Calculated properties

InGa2Al2As5 in Imm2 / HSE06 / calculated smallest valence-to-conduction band gap at the same k-point: 1.528 eV
PbSn4SeTe4 in R3m / PBEsol (remark: doubtful: the gap is so narrow that the bands may be crossed or inverted) / calculated smallest valence-to-conduction band gap at the same k-point: 0.063 eV
Bi2O3 (bismuth trioxide) in Fdd2 / HSE06 / calculated smallest valence-to-conduction band gap at the same k-point: 2.644 eV; vs experiment: Bi2O3 (β, tetragonal, P-421c): band gap = 2.58 eV
Cu2BeCl4 in I-42m, at 8 GPa / HSE06 / calculated smallest valence-to-conduction band gap at the same k-point: 4.302 eV